DFT results

When Pt(111) with adsorbed PF3 is calculated with r²SCAN+rVV10//rev-vdW-DF2 (remark: the same calculation in rev-vdW-DF2 missed its lab check), the adsorption energy (negative if bound) is -2.27 eV and the formation energy (against HF(g), PH3(g) and H2(g)) is -3.67 eV. When Sb on Ga's site at the antiphase boundary on (110) in gallium(III) antimonide (GaSb) in F-43m (defect charge of 0) is calculated with PBEsol on rescaled r²SCAN geometries (VASP) (remark: not checked against measurements; the reference site may not be converged), the segregation energy (on the site nearest the fault plane, negative if bound) is -0.157 eV. When Al on Ga's site next to interstitial F in wurtzite GaN in P63mc (charge +1, Cs symmetry, local vibrational mode: the 2nd highest of 7) is calculated with RPBE at r²SCAN's lattice (remark: may lie within the host's longitudinal optical band), the harmonic wavenumber is 767 cm-1. We ran transition-state theory on rev-vdW-DF2//r²SCAN+rVV10 on the reaction OH* + aniline → NHPh* + H2O on amorphous InGaZnO4 with 6.9 OH/nm² (surface cell area 1.16 nm², p = 10 Pa) (remark: this method missed its lab check on sticking probabilities; one patch of a glass that a learned potential made; the slab has a lower form) and found that its Arrhenius activation energy of the reaction from the adsorbed state (250 °C) is 0.56 eV, its log10 of the rate constant of the reaction from the adsorbed state in s⁻¹ (250 °C) is 8.0, its log10 of the reverse rate constant in s⁻¹ (250 °C) is 12.0 and its log10 of the reaction probability per collision (250 °C) is -4.9.